Crystal; Symmetry; Method; Fermi-level density of states [per eV per atom]
intermetallic BaAu₃Ga; P4/nmm, tetragonal; r²SCAN; 0.23